Fe<sub>9</sub>ZnCd<sub>2</sub> in No. 65 | HSE06 | total magnetic moment per atom: 2.2 μB per atom